DFT results

Formula  System  Method  Remark  Substitution energy [eV]
ordered GaTe0.5S0.5  silicon replacing gallium (next to 1 Ga, 1 S and 2 Te) in a sheet, 1 in 16  WC  doubtful: it includes the strain energy of another functional's geometry  1.23